Computed values

Q: What does r2SCAN give for SrPtRuO6 (P312)?
A: The reflectance dip wavelength is 620 nm and the reflectance at the dip is 9 %.

Q: What does r2SCAN give for HoRhIn (P-62m)?
A: The reflectance dip wavelength is 570 nm and the reflectance at the dip is 45 %.

Task: estimate the r2SCAN result for ZnMo2Hf3 (No. 65).
Answer: reflectance dip wavelength 500 nm and reflectance at the dip 42 %

Q: What does r2SCAN give for BaIrInGe (P4/nmm)?
A: The reflectance dip wavelength is 420 nm and the reflectance at the dip is 34 %.

Task: estimate the r2SCAN result for InAgLa2 (No. 123).
Answer: reflectance dip wavelength 520 nm and reflectance at the dip 53 %

Task: estimate the r2SCAN result for ZnSrBa (No. 107).
Answer: reflectance dip wavelength 740 nm and reflectance at the dip 56 %

Task: estimate the r2SCAN result for Ga2AuHf2 (No. 127).
Answer: reflectance dip wavelength 470 nm and reflectance at the dip 45 %

Task: estimate the r2SCAN result for TiFeCoSn (F-43m).
Answer: reflectance dip wavelength 630 nm and reflectance at the dip 47 %

Q: What does r2SCAN give for LaAgAu4Ga2 (R-3m)?
A: The reflectance dip wavelength is 510 nm and the reflectance at the dip is 60 %.

Task: estimate the r2SCAN result for Al6HfLi (No. 123).
Answer: reflectance dip wavelength 650 nm and reflectance at the dip 59 %

Q: What does r2SCAN give for KHgIn3 (I4mm)?
A: The reflectance dip wavelength is 430 nm and the reflectance at the dip is 53 %.

Task: estimate the r2SCAN result for Nb2Hf2C3 (No. 12).
Answer: reflectance dip wavelength 470 nm and reflectance at the dip 41 %

Q: What does r2SCAN give for AlRuCoMn (No. 216)?
A: The reflectance dip wavelength is 690 nm and the reflectance at the dip is 50 %.

Task: estimate the r2SCAN result for Zn3Au2Cu3 (No. 47).
Answer: reflectance dip wavelength 460 nm and reflectance at the dip 56 %

Task: estimate the r2SCAN result for ZnIrZr (No. 63).
Answer: reflectance dip wavelength 440 nm and reflectance at the dip 41 %

Q: What does r2SCAN give for Sn3Pt2PdLa2Ca (No. 38)?
A: The reflectance dip wavelength is 400 nm and the reflectance at the dip is 42 %.

Task: estimate the r2SCAN+rVV10 result for Zr4InTe8 (No. 166).
Answer: reflectance dip wavelength 480 nm and reflectance at the dip 26 %

Q: What does r2SCAN+rVV10 give for BiRhSr (No. 62)?
A: The reflectance dip wavelength is 520 nm and the reflectance at the dip is 30 %.

Task: estimate the r2SCAN+rVV10 result for Y2As (No. 62).
Answer: reflectance dip wavelength 530 nm and reflectance at the dip 33 %

Task: estimate the r2SCAN result for full-Heusler InMnCu2.
Answer: reflectance dip wavelength 530 nm and reflectance at the dip 27 %

Task: estimate the r2SCAN result for NiTi3C (No. 63).
Answer: reflectance dip wavelength 500 nm and reflectance at the dip 44 %

Task: estimate the r2SCAN result for RhPdCuGe (F-43m).
Answer: reflectance dip wavelength 650 nm and reflectance at the dip 50 %

Q: What does r2SCAN give for GaIn2Sr (No. 38)?
A: The reflectance dip wavelength is 740 nm and the reflectance at the dip is 59 %.

Q: What does r2SCAN give for SrMgSn6 (Amm2)?
A: The reflectance dip wavelength is 600 nm and the reflectance at the dip is 65 %.